First-principles data

formula & system & functional & shortest Al-N distance from the solute [Å] & Voronoi volume of the Al solute [Å3] \\
\hline
interstitial Al at the Σ5 (310)[001] symmetric tilt grain boundary in rock-salt TiN & most favorable segregation site, 1 solute per 0.57 nm² & r2SCAN meta-GGA & 1.76 & 10.0 \\